Simulation summary

YbPdAuSi2 (space group I-4m2, No. 119) by r²SCAN => mean atomic volume 17.6 Å3/atom
Y3Ir8Zn (space group R3m, No. 160) by r²SCAN => mean atomic volume 17.4 Å3/atom
CsPuIrO6 (space group C2/m, No. 12) by r2SCAN+U => ħω_p 1.84 eV, rms Fermi velocity ⟨v_F²⟩^(1/2) 4.24 ×10⁵ m/s, ρ·λ 63.4 ×10⁻¹⁶ Ω m², minimum plasma frequency 0.93 eV, ωp,max 2.74 eV, ρλ along the most favorable axis 28.3 ×10⁻¹⁶ Ω m²
BaAu4In6 (space group P-6m2, No. 187) by r²SCAN => average Bader volume of Ba 27.4 Å^3, average Bader volume of Au 26.1 Å^3, average Bader volume of In 21.1 Å^3